Calculated properties

With PET-OMat-S (machine-learned potential), we obtain for a (11-20)-oriented surface of hexagonal WN2 (tungsten dinitride) (No. 194) (7.3 Å thick film) a surface energy of 3.19 J/m2.
Calculations on the tetragonal hafnium(IV) oxide (100) surface (7.2 Å thick film) with rev-vdW-DF2 (remark: doubtful: it includes the strain energy of another functional's geometry) yield a surface energy of 1.35 J/m2.
With r²SCAN, we obtain for the orthorhombic Nb-W compound NbW (010) surface (No. 65) (6.8 Å thick film) (remark: doubtful: it includes the strain energy of another functional's geometry) a surface energy of 2.93 J/m2.
With PBE, we obtain for a (11-20)-oriented surface of rhombohedral GaP (gallium monophosphide) (No. 166) (5.8 Å thick film) a surface energy of 0.84 J/m2. When GaP (zinc-blende, F-43m) is measured, the surface energy is 1.9 J/m² ((110) face).
With PET-OMat-S+D3(BJ) (machine-learned potential), we obtain for a (11-20)-oriented surface of trigonal sodium calcium lanthanum iodide (NaCaLaI6) (No. 149) (15.9 Å thick film) a surface energy of 0.30 J/m2.
Calculations on a (010)-oriented surface of orthorhombic Sr2Ge (distrontium germanide) (No. 62) (5.1 Å thick film) with revPBE+D3 (remark: doubtful: it includes the strain energy of another functional's geometry) yield a surface energy of 0.74 J/m2.
Calculations on a (100)-oriented surface of orthorhombic Ta2O5 (ditantalum pentoxide) (No. 59) (5.8 Å thick film) with PBEsol yield a surface energy of 0.76 J/m2.
With PBE, we obtain for the trigonal Cd2ZnS2Se (11-20) surface (No. 156) (6.2 Å thick film) a surface energy of 0.36 J/m2.
With PBE+D3(BJ), we obtain for a (100)-oriented surface of monoclinic RbGeCl3 (rubidium germanium trichloride) (No. 11) (10.9 Å thick film) (remark: doubtful: it includes the strain energy of another functional's geometry) a surface energy of 0.23 J/m2.
Calculations on the (110) surface of Cu4OS (P-43m) (6.4 Å film) with MACE-MPA-0 (machine-learned potential) yield a surface energy of 0.52 J/m2.
Calculations on the wurtzite boron monophosphide (10-10) surface (13.8 Å thick film) with PBE yield a surface energy of 1.46 J/m2.
Calculations on a (001)-oriented surface of sanmartinite (zinc tungsten oxide) (4.9 Å thick film) with PBEsol yield a surface energy of 0.76 J/m2.
Calculations on a (100)-oriented surface of orthorhombic vanadium rhodium cobalt germanide (V2RhCoGe2) (No. 31) (7.4 Å thick film) with vdW-DF-cx (remark: doubtful: it includes the strain energy of another functional's geometry) yield a surface energy of 2.29 J/m2.
With PBEsol, we obtain for the orthorhombic Ti2GeSi3 (110) surface (No. 20) (17.9 Å thick film) a surface energy of 1.91 J/m2.
With PBE, we obtain for a (010)-oriented surface of orthorhombic sodium manganese chloride (Na2MnCl4) (No. 55) (6.0 Å thick film) a surface energy of 0.22 J/m2.
With r2SCAN+rVV10, we obtain for the (100) surface of ZrO2 (P42/nmc) (5.4 Å film) (remark: doubtful: it includes the strain energy of another functional's geometry) a surface energy of 2.09 J/m2. In the lab, ZrO2 (tetragonal, P42/nmc) shows a mean surface energy of 0.9 J/m² (nanostructure, surface enthalpy, nanocrystalline samples, area from XRD crystallite size, oxide melt solution calorimetry).
Calculations on the rocksalt vanadium(IV) carbide (001) surface (No. 225) (4.1 Å thick film) with WC (remark: doubtful: it includes the strain energy of another functional's geometry) yield a surface energy of 1.66 J/m2. Experimentally, VC (Fm-3m) has a mean surface energy of 1.35 J/m².
Calculations on the (010) surface of HfTiO4 (P21212) (7.6 Å film) with MACE-MPA-0 (machine-learned potential) yield a surface energy of 1.11 J/m2.
Calculations on the rhombohedral SiC3 (11-20) surface (No. 160) (7.1 Å thick film) with PBE+D3(BJ) (remark: doubtful: it includes the strain energy of another functional's geometry) yield a surface energy of 2.60 J/m2.
Calculations on the rhombohedral Zr2CO (10-10) surface (No. 166) (3.8 Å thick film) with PBE yield a surface energy of 2.21 J/m2.
Calculations on the (11-20) surface of HgZnTe2 (R3m) (8.9 Å film) with PW91 (remark: doubtful: it includes the strain energy of another functional's geometry) yield a surface energy of 0.12 J/m2.
With SevenNet-l3i5 (machine-learned potential), we obtain for a (010)-oriented surface of orthorhombic Zn2SnO4 (dizinc stannate) (No. 55) (14.6 Å thick film) a surface energy of 0.41 J/m2.
With LDA, we obtain for the (10-10) surface of delta-AuSn (P63/mmc) (7.5 Å film) (remark: doubtful: it includes the strain energy of another functional's geometry) a surface energy of 0.95 J/m2.
With LDA, we obtain for the elpasolite Cs2KScCl6 (110) surface (7.8 Å thick film) (remark: doubtful: it includes the strain energy of another functional's geometry) a surface energy of 0.21 J/m2.